Formula; Space group; System; observed; Functional; Theoretical minimum direct energy gap [eV]
Rb2AgNbS4; -; (010) film, about 14 Å thick, with O for the outermost S; -; r2SCAN meta-GGA; 2.343
trigonal IrNaS2(10-10) slab; P-3m1; 9.4 Å slab; -; HSE06 hybrid DFT; 0.872
monoclinic ordered BiSbS1.5Te1.5; P2/m; free-standing 2D crystal, 2-layer; -; HISS; 0.688
orthorhombic AgNa2Cl3(001) slab; Immm; 11.7 Å slab; -; HSE06 hybrid DFT; 4.118
monoclinic ordered W0.4Mo0.6Se2; Cm; free-standing 2D crystal, 2-layer; bulk W0.4Mo0.6Se2 (alloy, P63/mmc): smallest direct gap 1.55 eV (single crystal, 300 K, A exciton transition energy, exciton binding not added, piezoreflectance); r2SCAN+rVV10; 1.536
SrTe2; I4/mcm; (100) surface, 6.9 Å film; -; HSE06 hybrid DFT; 2.070
trigonal GaB2P2Sb(11-20) slab; P3m1; 9.0 Å slab; -; HSEsol; 1.079
RbLiSnCl6; P312; -; -; HSE06 hybrid DFT; 4.515